Q: What does r2SCAN+rVV10 give for Ce3Pd3Bi4 in I-43d?
A: The electrons per atom (filled shells, Ce 5d) is 2.2, the band centre from the Fermi level (filled shells, Ce 5d) is -2.10 eV, the electrons per atom (filled shells, Ce 4f) is 1.1, the band centre from the Fermi level (filled shells, Ce 4f) is -0.39 eV, the electrons per atom (filled shells, Pd 4d) is 9.3 and the band centre from the Fermi level (filled shells, Pd 4d) is -3.15 eV.

Task: estimate the DFT (r2SCAN) result for Zr3Ti3GeSi2 in #189.
Answer: field gradient Vzz (Zr) 1.49 ×10²¹ V/m², field gradient's asymmetry (Zr) 0.75, quadrupole coupling size (Zr) 6.34 MHz, highest NQR line (Zr) 1.75 MHz, field gradient Vzz (Ti) 1.95 ×10²¹ V/m² and field gradient's asymmetry (Ti) 0.77

Task: estimate the DFT (r2SCAN) result for the Sr-Ru-Ga compound Sr2Ru2Ga3 in #12.
Answer: interband ε2 (3 eV) 9.2 and interband ε2 (5 eV) 5.3

Task: estimate the r2SCAN+rVV10 result for C17H12BrClN2O in #2.
Answer: energy above hull 318 meV/atom, cohesive energy 5.15 eV/atom and density 1.71 g/cm³

Q: What does DFT (r2SCAN) give for the Hf-Ru-Pd compound Hf4Ru3Pd in #47?
A: The mean Bader basin volume (Hf) is 13.2 Å³, the mean Bader basin volume (Ru) is 21.3 Å³ and the mean Bader basin volume (Pd) is 20.5 Å³.

Q: What does DFT (r2SCAN) give for La3CoC4 in C2/m?
A: The interband ε2 (0.5 eV) is 44, the interband ε2 (0.75 eV) is 41, the interband ε2 (1 eV) is 36, the interband ε2 (1.25 eV) is 27, the interband ε2 (1.5 eV) is 20 and the interband ε2 (2 eV) is 13.

Task: estimate the r2SCAN+rVV10 result for Ag2MgBr4 in I-42m.
Answer: hole mass (in the ab plane) 2.0 m_e and hole mass (along c) 2.7 m_e

Task: estimate the r2SCAN+rVV10 result for C5H4N2O4Zn in #14.
Answer: elastic constant (C46) -3.7 GPa

Task: estimate the r2SCAN shifted to the HSE06 gap result for DyCuOSe in P4/nmm (remark: 4f levels left out).
Answer: calculated onset above band gap 0.05 eV, onset of direct absorption at 10 per μm 3.53 eV, direct absorption at 589 nm 0.00 per μm and efficiency of an ideal solar cell 0.5 μm thick by direct absorption 12.7 %

Q: What does r2SCAN+rVV10 give for the rubidium silver zirconium selenide Rb2Ag2ZrSe4 in #21?
A: The hole mass (along b) is 0.95 m_e, the hole mass (along c) is 1.0 m_e and the hole mass (along a) is 1.0 m_e.

Task: estimate the r2SCAN+U result for Ba(VO)2(PO4)2 in P21/c.
Answer: shear modulus 31.1 GPa, Young's modulus 82.5 GPa, Poisson ratio 0.33, density 3.90 g/cm³, hydrostatic bulk modulus 77.4 GPa and universal anisotropy index 1.5

Q: What does r2SCAN+rVV10 give for the titanium niobium telluride TiNb4Te8 in #194?
A: The mean Bader basin volume (Ti) is 11.6 Å³, the mean Bader basin volume (Nb) is 16.3 Å³ and the mean Bader basin volume (Te) is 32.0 Å³.

Task: estimate the r2SCAN+rVV10 result for C9H5NO3 in #60.
Answer: mean Bader charge (C) 0.48 e, mean Bader charge (H) 0.15 e, mean Bader charge (O) -1.23 e and mean Bader charge (N) -1.41 e

Q: What does r2SCAN+rVV10 give for the rubidium sodium aluminum chloride Rb2NaAlCl6 in #225?
A: The gap slope with pressure is 101 meV/GPa, the calculated gap slope with log volume is -2.89 eV, the calculated least direct gap slope with log volume is -2.89 eV and the hydrostatic bulk modulus is 28.6 GPa.

Q: What does hybrid DFT (HSE06) give for Cd6RhO8 in Fm-3m?
A: The sizes of the largest moments within atomic spheres (Rh) is 0.64 μB.

Task: estimate the r2SCAN+rVV10 result for Sr2SeAt2 in P-3m1.
Answer: formation energy -1.94 eV per atom

Task: estimate the r2SCAN+rVV10 result for the lithium thallium cerium bromide LiTlCeBr6 in #163.
Answer: electrons per atom (filled shells, Br 4p) 5.3 and band centre from the valence band top (filled shells, Br 4p) -1.83 eV

Task: estimate the r2SCAN+rVV10 result for Fr2AgBiBr6 in Fm-3m.
Answer: electron density of states mass 0.75 m_e, effective density of conduction states at 300 K 1.6e+19 per cm³, distance to the next conduction band 2.05 eV, hole mass 0.42 m_e, hole density of states mass 1.1 m_e and effective density of valence states at 300 K 2.9e+19 per cm³

Task: estimate the r2SCAN+rVV10 result for C18H20N6O10 in #5.
Answer: volume 9.1 Å³ per atom

Task: estimate the DFT (r2SCAN) result for the barium indium zirconium oxide Ba2InZrO6 in #225.
Answer: nearest neighbours (Zr–O) 2.08 Å, nearest neighbours (In–O) 2.14 Å and nearest neighbours (Ba–O) 2.99 Å

Q: What does r2SCAN+rVV10 shifted to the HSE06 gap give for the cesium rubidium silver arsenide CsRb3Ag2As2 in #6?
A: The refractive index at long wavelengths is 2.55, the electronic permittivity is 6.52, the refractive index at 589 nm is 3.21, the birefringence at long wavelengths is 0.361, the birefringence at 589 nm is 0.860 and the onset of direct absorption at 1 per μm is 2.04 eV.

Task: estimate the DFT (r2SCAN) result for the Mg-Zn-Al compound MgZn2Al6 in #12.
Answer: formation energy 0.03 eV per atom

Task: estimate the DFT (r2SCAN) result for the scandium hafnium cobalt silicide ScHfCoSi2 in #12.
Answer: states at the Fermi level 0.41 per eV per atom

Q: What does DFT (r2SCAN) give for the lanthanum platinum silicide La2PtSi in #38?
A: The formation energy is -1.02 eV per atom.